Within hybrid DFT (HSE06), an O interstitial defect (O$_{\mathrm{i}}$) in YAl$_3$N$_4$ [Cm] (ordered structure, atoms exchanged with the bulk elements) (remark: a lower state may be missing; not converged with the cell's size; not checked against measurements) is found to have a formation energy (charge +2, Fermi level at VBM) of -2.40 eV.

an orthorhombic (Pca2_1) Hf$_{0.5}$Zr$_{0.5}$O$_2$(001) ferroelectric capacitor with O-terminated RuO$_2$(100) electrodes at zero bias (8 cation planes thick, ordered alloy, rutile RuO2 strained to fit the film, abrupt single-domain model, polarization counted from cubic fluorite, with 1/2 O added and 1/2 H added for each outermost cation at its top interface) was studied in PBEsol with a finer k-mesh on r²SCAN+rVV10 geometries (remark: not checked against measurements; an energy is sensitive to spin), where its [E(P↑) − E(P↓)]/A equals -0.82 J/m².

BP (space group F-43m) doped with C to 1.3×10²¹ cm⁻³ (3.12% substitution of P) (periodic dopants in charge state q = 0, undoped lattice parameters from r2SCAN, w/o SOC) was studied in DFT (r2SCAN) (remark: not checked against measurements), where its doped-to-undoped band velocity ratio at the Fermi surface, corrected for supercell band folding equals 0.99, its spectral weight of the unfolded band at the Fermi surface equals 98 %, its fraction of the band's weight on carbon at the Fermi surface equals 2.4 % and its projection of the pristine host band onto the atom the dopant replaces, at the Fermi surface equals 1.8 %.

the surface reaction CH$_3$OH* → CH$_3$O* + H* on the (0001) face of ruthenium at an initial methylcyclopentadienyl (MeCp) coverage of 1.9 nm⁻² (1.59 nm² surface supercell) was studied in harmonic transition-state theory on RPBE//rev-vdW-DF2 (remark: any barrier to entering the layer is left out), where its log10 of the reactive uptake coefficient at 300 °C, excluding site blocking by the layer equals -8.7.

Within DFT (r2SCAN), zirconium(IV) oxide [P4$_2$/nmc] (tetragonal phase, tensile loading in the [110] direction, all other stress components relaxed) is found to have a lateral strain ε$_{lat}$ parallel to [001] at 1% axial extension of -0.2 % and a lateral strain ε$_{lat}$ parallel to [001] at 2.5% axial extension of -0.3 %.

An In atom (with a share of the trapped electrons; neighbours O at 2.08, 2.12, 2.47 and 2.56 Å; nearest metal Zn at 2.54 Å; 1.86 Å from the defect) at an O vacancy holding one H (charge -1; as H on metal; the missing O was bonded to 1 In and 2 Zn; nearest metals Zn at 1.7 Å, In at 1.9 Å, Zn at 2.0 Å, Zn at 3.1 Å and Zn at 3.4 Å) in indium zinc oxide (amorphous, 1 In per 1 Zn) was studied in LAK ΔSCF on r²SCAN geometries (remark: not checked against measurements; a learned potential made the glass; it may ionize in a larger cell; metals trap two of the electrons, and in HSE06 such forms are almost never as stable as charge +1; without the cell's charged background, about 0.2 eV higher per unit of positive charge), where its In 3d BE shift vs. mean In BE of the defect-free film equals -0.75 eV.

A substitutional Co impurity at the Si site (Co$_{\mathrm{Si}}$) in dinickel silicide [Pnma] (rich limits from the elemental reference phases or the onset of spontaneous vacancy formation, neglecting secondary compound phases) was studied in PBEsol on r²SCAN geometries (remark: not checked against measurements), where its defect formation energy of dissolved Co, Ni-rich chemical potentials, bulk Co reference equals 0.36 eV and its defect formation energy of dissolved Co, Si-rich chemical potentials, bulk Co reference equals 2.23 eV.

Within ωB97M-V//r²SCAN+rVV10, the ligand transfer O* + SiF4 → O-SiF3* + F*, which hands F to a top In atom (originally bonded to 5 O) on pristine bixbyite In$_2$O$_3$(111) surface (surface unit cell of 1.78 nm²) (remark: not checked against measurements; a higher saddle may lie on the way; the ligand ends on another atom; the saddle covers only a later part of the step; the saddle covers only part of the step) is found to have a reverse activation energy of 0.79 eV.

Within a mean-field microkinetic model on optB88-vdW//rev-vdW-DF2 (worse than guessing on published processes), thermal atomic layer deposition of Ir by sequential exposure of Ir(100) to (η⁵-C₅H₄Et)Ir(η⁴-1,5-C₈H₁₂) and NH$_3$ (doses: 10 Pa for 2 s then 100 Pa for 10 s, with 5 s purges, cod: 1,5-cyclooctadiene) (remark: this model missed its lab check; the model has no sink for the precursor's carbon, so any that stays limits growth; no growth of Ir, with solid C favoured; that may be false, as this functional puts deposition too far uphill) is found to have a net Ir GPC at 100 °C of 0.00 atoms/nm², a net Ir GPC at 200 °C of 0.00 atoms/nm² and a net Ir GPC at 300 °C of 0.00 atoms/nm².

wurtzite Al0.75Sc0.25N with Zn on 4.17% of the cation sites and Si on 4.17% of the cation sites (stress-free, one quasi-random Al32Sc12Si2Zn2N48 cell, lowest unconstrained path found for polarization reversal in 48 formula units) was studied in r²SCAN+rVV10, where its cell volume per cation at the saddle point equals 22.66 Å3, its c/a ratio at the transition state equals 1.532 and its calculated bandgap energy (at the transition state) equals 2.81 eV.

A substitutional Ti impurity at the Si site paired with a substitutional P impurity at the Si site (Ti$_{\mathrm{Si}}$–P$_{\mathrm{Si}}$) in beta-trisilicon tetranitride (charge 0, spin 1/2, about C1 symmetry, nucleus: Si with 4 N at 1.67 to 1.76 Å, 2.95 Å from the atom with the most spin) was studied in PBEsol on HSE06 geometries, where its local spin population from Voronoi analysis equals 0.007 electrons.

A substitutional Ga impurity at the Ge site (Ga$_{\mathrm{Ge}}$) in quartz-type germanium(IV) oxide was studied in hybrid DFT (HSE06) (remark: not checked against measurements), where its classical electron capture barrier for charge state 0 equals 1.25 eV.